First-principles data

When FeSn2V3(PO4)6 [P1] is calculated with r2SCAN+U, the mean Bader charge (Fe) is 2.03 e, the mean Bader charge (Sn) is 1.56 e, the mean Bader charge (V) is 2.27 e, the mean Bader charge (P) is 3.90 e and the mean Bader charge (O) is -1.47 e. We ran r2SCAN+U on Ru<sub>2</sub>NiSr<sub>3</sub>O<sub>9</sub> [#164] and found that its formation energy is -2.2 eV per atom. When TaCu<sub>3</sub>Te<sub>3</sub>S [#160] is calculated with r2SCAN+rVV10, the quadrupole coupling size (S) is 9.06 MHz and the highest NQR line (S) is 4.53 MHz. We ran r2SCAN on Zr3Al5 [Cmcm] and found that its states at the Fermi level per eV per atom of its element (Zr 4d) is 0.60 and its states at the Fermi level per eV per atom of its element (Al 3p) is 0.14.